First-principles data

* spinel CuCo<sub>2</sub>S<sub>4</sub>: r2SCAN+rVV10 net magnetic moment μ 0.0 Bohr magnetons per atom
* CsMgFeF<sub>6</sub> [Imma]: r2SCAN+U net magnetic moment μ 0.0 Bohr magnetons per atom
* AlB2-type YB<sub>2</sub>: r2SCAN net magnetic moment μ 0.0 Bohr magnetons per atom
* GaVWO<sub>7</sub> [Pm]: PBE net magnetic moment μ 0.0 Bohr magnetons per atom
* C<sub>4</sub>N<sub>4</sub>S [Cm]: r2SCAN+D4 net magnetic moment μ 0.0 Bohr magnetons per atom
* Li<sub>3</sub>Co<sub>4</sub>S<sub>8</sub> [P-3m1]: r2SCAN net magnetic moment μ 0.0 Bohr magnetons per atom
* Cu3Au-type ScIr<sub>3</sub>: PBE net magnetic moment μ 0.0 Bohr magnetons per atom
* CsRbBa<sub>2</sub>Sb<sub>2</sub> [Pmn2<sub>1</sub>]: r2SCAN+rVV10 net magnetic moment μ 0.0 Bohr magnetons per atom
* Zr15O2 [P-31m]: r2SCAN net magnetic moment μ 0.0 Bohr magnetons per atom
* RbGdF4 [P4/mmm]: r2SCAN (remark: the magnetic order is undecided) net magnetic moment μ 1.2 Bohr magnetons per atom
* CoMnFeO<sub>4</sub> [C2/c]: r2SCAN+U net magnetic moment μ 0.3 Bohr magnetons per atom
* orthorhombic Ba<sub>2</sub>SiO<sub>4</sub>: HSE06 net magnetic moment μ 0.0 Bohr magnetons per atom